First-principles data

CdMn7In16O32 [P-43m, cubic], temperature: 300, grain: 50, mass of: Cd, mass: 200.6
functional: Boltzmann equation in r2SCAN+U, with Cd's mass set to 200.6
remark: without scattering by spins
directionally averaged κ_L at room temperature from the r2SCAN+U phonon BTE with one element's mass altered: 12.77 W/m-K
maximum directional κ_lat at room temperature from the phonon BTE with r²SCAN+U force constants and an artificial mass for one element: 12.77 W/m-K
smallest principal value of the lattice thermal conductivity tensor at room temperature from the Boltzmann transport equation with r²SCAN+U and a modified mass for one element: 12.77 W/m-K
κ_L,max/κ_L,min at room temperature with the mass of one element modified (r²SCAN+U, BTE): 1.00
mean lattice thermal conductivity κ_l at room temperature with all elements monoisotopic and one assigned a different mass (Boltzmann transport, r2SCAN with a Hubbard U): 12.87 W/m-K
κ_lat(300 K) along the a axis from the BTE with r2SCAN+U force constants and mass substitution on one element: 12.77 W/m-K

BaNiO2 [Cmcm, orthorhombic], temperature: 300, mass of: Ba, mass: 300.0
functional: Boltzmann equation in r2SCAN+U, with Ba's mass set to 300
directionally averaged κ_L at room temperature from the r2SCAN+U phonon BTE with one element's mass altered: 6.00 W/m-K
maximum directional κ_lat at room temperature from the phonon BTE with r²SCAN+U force constants and an artificial mass for one element: 13.75 W/m-K
smallest principal value of the lattice thermal conductivity tensor at room temperature from the Boltzmann transport equation with r²SCAN+U and a modified mass for one element: 2.09 W/m-K
κ_L,max/κ_L,min at room temperature with the mass of one element modified (r²SCAN+U, BTE): 6.59
mean lattice thermal conductivity κ_l at room temperature with all elements monoisotopic and one assigned a different mass (Boltzmann transport, r2SCAN with a Hubbard U): 6.40 W/m-K
r2SCAN+U BTE mode-averaged phonon linewidth normalized by frequency at room temperature with mass substitution on one element: 1.87 %

KCuO2 [Cmcm, orthorhombic], temperature: 300, mass of: K, mass: 12.0
functional: Boltzmann equation in r2SCAN+U, with K's mass set to 12
directionally averaged κ_L at room temperature from the r2SCAN+U phonon BTE with one element's mass altered: 7.91 W/m-K
maximum directional κ_lat at room temperature from the phonon BTE with r²SCAN+U force constants and an artificial mass for one element: 17.28 W/m-K
smallest principal value of the lattice thermal conductivity tensor at room temperature from the Boltzmann transport equation with r²SCAN+U and a modified mass for one element: 2.47 W/m-K
κ_L,max/κ_L,min at room temperature with the mass of one element modified (r²SCAN+U, BTE): 7.00
mean lattice thermal conductivity κ_l at room temperature with all elements monoisotopic and one assigned a different mass (Boltzmann transport, r2SCAN with a Hubbard U): 7.96 W/m-K
r2SCAN+U BTE mode-averaged phonon linewidth normalized by frequency at room temperature with mass substitution on one element: 2.80 %

VO [Pmmn, orthorhombic], temperature: 300, mass of: O, mass: 4.0
functional: Boltzmann equation in r2SCAN+U, with O's mass set to 4
remark: without scattering by spins
directionally averaged κ_L at room temperature from the r2SCAN+U phonon BTE with one element's mass altered: 122.01 W/m-K
maximum directional κ_lat at room temperature from the phonon BTE with r²SCAN+U force constants and an artificial mass for one element: 152.63 W/m-K
smallest principal value of the lattice thermal conductivity tensor at room temperature from the Boltzmann transport equation with r²SCAN+U and a modified mass for one element: 92.04 W/m-K
κ_L,max/κ_L,min at room temperature with the mass of one element modified (r²SCAN+U, BTE): 1.66
mean lattice thermal conductivity κ_l at room temperature with all elements monoisotopic and one assigned a different mass (Boltzmann transport, r2SCAN with a Hubbard U): 122.19 W/m-K
κ_lat(300 K) along the a axis from the BTE with r2SCAN+U force constants and mass substitution on one element: 152.63 W/m-K

CaCu2O4 [I41/a], temperature: 300, grain: 50, mass of: Ca, mass: 200.0
functional: Boltzmann equation in r2SCAN+U, with Ca's mass set to 200
directionally averaged κ_L at room temperature from the r2SCAN+U phonon BTE with one element's mass altered: 10.74 W/m-K
maximum directional κ_lat at room temperature from the phonon BTE with r²SCAN+U force constants and an artificial mass for one element: 12.18 W/m-K
smallest principal value of the lattice thermal conductivity tensor at room temperature from the Boltzmann transport equation with r²SCAN+U and a modified mass for one element: 10.01 W/m-K
κ_L,max/κ_L,min at room temperature with the mass of one element modified (r²SCAN+U, BTE): 1.22
mean lattice thermal conductivity κ_l at room temperature with all elements monoisotopic and one assigned a different mass (Boltzmann transport, r2SCAN with a Hubbard U): 10.94 W/m-K
r2SCAN+U BTE mode-averaged phonon linewidth normalized by frequency at room temperature with mass substitution on one element: 1.14 %

delafossite CuAlO2 [R-3m, rhombohedral], temperature: 300, grain: 20, mass of: Al, mass: 45.0
functional: Boltzmann equation in r2SCAN+U, with Al's mass set to 45
directionally averaged κ_L at room temperature from the r2SCAN+U phonon BTE with one element's mass altered: 55.11 W/m-K
maximum directional κ_lat at room temperature from the phonon BTE with r²SCAN+U force constants and an artificial mass for one element: 72.88 W/m-K
smallest principal value of the lattice thermal conductivity tensor at room temperature from the Boltzmann transport equation with r²SCAN+U and a modified mass for one element: 46.22 W/m-K
κ_L,max/κ_L,min at room temperature with the mass of one element modified (r²SCAN+U, BTE): 1.58
mean lattice thermal conductivity κ_l at room temperature with all elements monoisotopic and one assigned a different mass (Boltzmann transport, r2SCAN with a Hubbard U): 55.71 W/m-K
r2SCAN+U BTE mode-averaged phonon linewidth normalized by frequency at room temperature with mass substitution on one element: 1.79 %

Cu4Mg3MoO8 [R-3m, rhombohedral], temperature: 300, grain: 50, mass of: Mo, mass: 24.3
functional: Boltzmann equation in r2SCAN+U, with Mo's mass set to 24.3
directionally averaged κ_L at room temperature from the r2SCAN+U phonon BTE with one element's mass altered: 4.74 W/m-K
maximum directional κ_lat at room temperature from the phonon BTE with r²SCAN+U force constants and an artificial mass for one element: 6.32 W/m-K
smallest principal value of the lattice thermal conductivity tensor at room temperature from the Boltzmann transport equation with r²SCAN+U and a modified mass for one element: 3.95 W/m-K
κ_L,max/κ_L,min at room temperature with the mass of one element modified (r²SCAN+U, BTE): 1.60
mean lattice thermal conductivity κ_l at room temperature with all elements monoisotopic and one assigned a different mass (Boltzmann transport, r2SCAN with a Hubbard U): 4.81 W/m-K
r2SCAN+U BTE mode-averaged phonon linewidth normalized by frequency at room temperature with mass substitution on one element: 5.98 %

Mg3VO4 [Pm-3m], temperature: 300, mass of: V, mass: 24.3
functional: Boltzmann equation in r2SCAN+U, with V's mass set to 24.3
remark: without scattering by spins
directionally averaged κ_L at room temperature from the r2SCAN+U phonon BTE with one element's mass altered: 45.66 W/m-K
maximum directional κ_lat at room temperature from the phonon BTE with r²SCAN+U force constants and an artificial mass for one element: 45.66 W/m-K
smallest principal value of the lattice thermal conductivity tensor at room temperature from the Boltzmann transport equation with r²SCAN+U and a modified mass for one element: 45.66 W/m-K
κ_L,max/κ_L,min at room temperature with the mass of one element modified (r²SCAN+U, BTE): 1.00
mean lattice thermal conductivity κ_l at room temperature with all elements monoisotopic and one assigned a different mass (Boltzmann transport, r2SCAN with a Hubbard U): 49.50 W/m-K
κ_lat(300 K) along the a axis from the BTE with r2SCAN+U force constants and mass substitution on one element: 45.66 W/m-K